{"formula": "MnNb5 (110)", "sg": "P4/mmm", "case": "9.0 Å film", "xc": "GGA-PBEsol", "surface energy [J/m2]": 2.41}